crystal & space group & theory & result \\
\hline
ZrMnNi4 & No. 216 & DFT (r2SCAN) & magnetic moment per atom 0.85 μB per atom \\
NiAu3 & No. 123 & DFT (r2SCAN) & maximum local moment m_max 0.57 μB; saturation magnetisation μ_0M_s 0.00 T; spin polarization ratio at the Fermi energy (absolute value) 0.00 %; magnetic energy difference ΔE = E_other − EFM (lowest-energy other order) -18 meV per magnetic atom \\
GaB4As5(100) slab & No. 82 & DFT (r2SCAN) & surface energy 1.26 J/m2 \\
Co4IrPd4 & No. 194 & DFT (r2SCAN) & bulk modulus B0 204 GPa \\